Simulation summary

adsorbed Cu monomer on Al(111) stretched biaxially by 1.5% / r2SCAN+rVV10 / distance to the nearest Al atom (at its lowest site): 2.37 Å / height above the clean surface's outermost atom (at its lowest site): 1.60 Å / Bader charge (at its lowest site): -1.23 e / magnitude of its Hirshfeld spin moment (at its lowest site): 0.00 μB / energy in the hcp hollow less that in the fcc hollow: -0.003 eV